Simulation summary

Ca-Y-Ag-In compound CaYAgIn [F4̄3m, No. 216], neutral silver-on-calcium antisite defect (AgCa), 32 atoms per supercell, pure elements as reference by HSE06 (remark: doubtful: it includes the strain energy of another functional's geometry) -> formation enthalpy 0.95 eV